Relaxed structures from a DFT study of these cases:
- solid Fe(C5H4tBu)(P5); molecular crystal
- gaseous Fe(C5H4tBu)(P5)

They can include metastable forms, forms that only their symmetry keeps from distorting, and reference structures, such as a clean host or a free molecule. Many lattices were held, and may come from another functional.

The crystal (FeC9P5H13), relaxed in rev-vdW-DF2 with the lattice free:
{"group": "Pnma", "cell": {"a": 11.344, "b": 23.425, "c": 15.077}, "sites": [["C", "4c", 0.082, 0.75, 0.3332], ["C", "4c", 0.1056, 0.75, 0.4941], ["C", "4c", 0.1751, 0.75, 0.4083], ["C", "8d", 0.0203, 0.2195, 0.3932], ["C", "8d", 0.043, 0.6273, 0.9817], ["C", "8d", 0.0577, 0.7008, 0.5383], ["C", "8d", 0.1178, 0.5295, 0.125], ["C", "8d", 0.1218, 0.6599, 0.1276], ["C", "8d", 0.1495, 0.0287, 0.1106], ["C", "8d", 0.1523, 0.6268, 0.0428], ["C", "8d", 0.1771, 0.5645, 0.0608], ["C", "8d", 0.2302, 0.0305, 0.0379], ["C", "8d", 0.2444, 0.1557, 0.4949], ["C", "8d", 0.2479, 0.5268, 0.0078], ["C", "8d", 0.248, 0.1963, 0.8992], ["Fe", "4c", 0.1474, 0.75, 0.6312], ["Fe", "8d", 0.2012, 0.0185, 0.6396], ["H", "4c", 0.1267, 0.75, 0.2683], ["H", "8d", 0.0197, 0.6717, 0.9648], ["H", "8d", 0.0253, 0.7118, 0.3369], ["H", "8d", 0.0331, 0.1073, 0.9851], ["H", "8d", 0.0471, 0.6406, 0.1634], ["H", "8d", 0.0589, 0.5446, 0.177], ["H", "8d", 0.0605, 0.6042, 0.9194], ["H", "8d", 0.0692, 0.1922, 0.3477], ["H", "8d", 0.0769, 0.6564, 0.5228], ["H", "8d", 0.0958, 0.7038, 0.1098], ["H", "8d", 0.1202, 0.065, 0.1496], ["H", "8d", 0.1644, 0.1559, 0.5364], ["H", "8d", 0.1824, 0.1935, 0.9529], ["H", "8d", 0.1939, 0.0395, 0.4539], ["H", "8d", 0.1975, 0.6624, 0.1732], ["H", "8d", 0.1984, 0.657, 0.3994], ["H", "8d", 0.2002, 0.1976, 0.8354], ["H", "8d", 0.2239, 0.1343, 0.4316], ["H", "8d", 0.2272, 0.5685, 0.5112], ["H", "8d", 0.2329, 0.7004, 0.9795], ["P", "4c", 0.1438, 0.25, 0.1183], ["P", "8d", 0.0009, 0.0413, 0.6144], ["P", "8d", 0.0379, 0.5435, 0.6589], ["P", "8d", 0.0989, 0.099, 0.6948], ["P", "8d", 0.1507, 0.7044, 0.7711], ["P", "8d", 0.16, 0.5376, 0.7664], ["P", "8d", 0.1991, 0.0504, 0.7879], ["P", "8d", 0.2231, 0.1764, 0.1755]]}

A free molecule (9 C, 1 Fe, 13 H and 5 P atoms), relaxed in rev-vdW-DF2:
28
pbc="F F F"
H -0.773 2.82 1.567
H 0.384 2.428 0.27
H 0.656 1.831 1.93
H -2.683 1.934 0.267
H -2.704 0.271 -0.357
H -1.635 1.491 -1.105
H -2.241 1.043 2.58
H -0.823 0.006 2.902
H -2.199 -0.633 1.965
H 2.605 -2.421 0.404
H 0.513 -3.393 -1.02
H 1.911 0.006 1.351
H -1.465 -1.561 -0.947
P 1.72 -1.733 -3.371
P 3.363 -0.97 -2.252
P 0.195 -0.245 -3.403
P 2.858 0.991 -1.59
P 0.916 1.448 -2.334
C -0.112 2.035 1.168
C -2.051 1.134 -0.152
C -1.589 0.264 2.154
C -0.939 0.781 0.847
C 1.643 -1.934 0.264
C 0.541 -2.446 -0.486
C 1.272 -0.647 0.762
C -0.503 -1.472 -0.447
C -0.07 -0.355 0.344
Fe 1.207 -0.676 -1.312
